crystal; space group; case; theory; remark; vacuum work function [eV]; lab value
Sb2Te3; -; P substituting for Te (3-fold site) in a sheet, 3.7% P; AM05; -; 5.0; -
hexagonal CaNi2Si (10-10); P63/mmc, No. 194; 3.4 Å film; PBEsol; -; 3.8; -
Heusler FeRu2Si (110); -; 4.2 Å film; r2SCAN; doubtful; 4.7; -
GaAl4Sb5; Imm2; (100) surface, 6.5 Å film; PBEsol; doubtful; 4.9; -
BiPb; -; thin film exposing the (110) face, about 12 Å thick ({100} on the underlying cubic axes), with In for the outermost Pb; PBEsol; -; 3.9; -
orthorhombic ordered Sn0.5Ge0.5 (100); Fmmm, No. 69; 11.0 Å film; LDA; -; 4.3; -
monoclinic SbSe4Ta; Cm, No. 8; nanosheet, 2 layers; r2SCAN; -; 5.5; -
L10 FeNi (110); P4/mmm, No. 123; 8.7 Å film; r2SCAN; -; 4.6; -
ZrRuNiSi2; I-4m2; (100) surface, 3.8 Å film; r²SCAN+rVV10; -; 4.5; -
CoO2Pt delafossite (11-20); -; 5.6 Å film; PBEsol; -; 4.9; -
fcc Pt (001); -; 3.9 Å film; PBEsol; -; 5.9; Pt (Fm-3m): work function 5.65 eV (thermionic)
cubic Ag3Ti (111); Pm-3m, No. 221; 4.7 Å film; PBEsol; -; 4.4; -
orthorhombic NTiZr (100); Pmn21, No. 31; 7.9 Å film; PBEsol; -; 2.6; -
BrC2IY2; -; nanosheet; PBE; doubtful; 4.5; -
rock salt CZr (110); -; 10.0 Å film; optB86b-vdW; -; 3.5; CZr (Fm-3m): work function 3.8 eV
tetragonal Mg4OSb2 (001); I4/mmm, No. 139; 14.4 Å film; PBEsol; -; 4.3; -